When ZrMoC2 (P4/mmm) (+1.5% biaxial strain in the (001) plane, other dimensions held) is calculated with PET-OMAD-S (machine-learned potential), the E_strain is 9.960 meV/atom and the average of the two in-plane principal stresses (tension taken as positive) is 9.058 GPa.
We ran PET-OMAD-S (machine-learned potential) on Ag2Cu3InSn2 (Pm) (+1% biaxial strain in the (100) plane) and found that its E_strain is 0.994 meV/atom and its average of the two in-plane principal stresses (tension taken as positive) is 0.818 GPa.
When 21R-SiC ((0001) biaxial strain, ε = -1.6%) is calculated with Vashishta (force field), the E_strain is 7.838 meV/atom and the average of the two in-plane principal stresses (tension taken as positive) is -7.831 GPa.
When Y2Sc2InGa2N7 (Imm2) (+2% equibiaxial strain in (010), other strain components zero) is calculated with MACE-MPA-0 (machine-learned potential), the E_strain is 11.94 meV/atom and the average of the two in-plane principal stresses (tension taken as positive) is 7.438 GPa.